At the r²SCAN level, MgGeN2 (R3m) (remark: doubtful) shows a relative permittivity εr (electronic contribution, averaged over directions) of 5.407.
At the r²SCAN level, a sheet of NbMoSe4 (-0.8% biaxial strain in its plane) shows a theoretical band gap of 0.0 eV.
At the PBE0 level, TiSi3O8 (C2, monoclinic) shows a theoretical smallest direct gap of 6.994 eV.
At the PBE+U level, Li2MnV3O8 (R3m) (-1.5% uniaxial strain along [0001]) shows a maximum site-projected spin moment of 4.515 μ_B.
According to PBEsol, SrPbZr2O6 (Pmm2, orthorhombic) (+1.5% uniaxial deformation along [010]) has an atomic volume of 14 Å³/atom.
At the HSE06@PBE level, Ge2N2O (Imm2, orthorhombic) (-3% uniaxial deformation along [010]) shows a theoretical band gap of 4.0 eV.
At the optB88-vdW level, ordered Hf0.5Zr0.5Cl4 (P-1, triclinic) ((100) in-plane biaxial strain of -3.6%, no out-of-plane cell relaxation) (remark: doubtful) shows a mh* (harmonic average over directions) of 1.524 m_0.
At the RPBE level, ordered W0.5Mo0.5Ge0.75Si1.25 (Amm2, orthorhombic) shows a density of electronic states g(E) within roughly 0.4 eV on either side of the Fermi level of 0.163 states/eV per atom.
At the RPBE level, a two-dimensional crystal of ordered Cd0.75Zn0.25I2 (remark: doubtful) shows a CBM effective mass of 0.44 m_0.
At the PBEsol level, WCo3GeSi3 (R3) shows a density ρ of 8.891 g/cc, a mean nearest-neighbor separation of 2.322 Å, a unit-cell edge length a of 6.418 Å, a lattice constant c of 8.128 Å and a mean bond length between the W site and its 13 nearest neighbours of 2.648 Å.
At the PBEsol level, ordered Mg0.5Hg0.25Zn0.25S (Cm, monoclinic) shows a mh* (harmonic average over directions) of 0.757 m_0.
At the PBE level, Tm5Ni2Bi (I4/mcm) shows a unit-cell edge length a of 7.560 Å and a lattice constant c of 13.46 Å.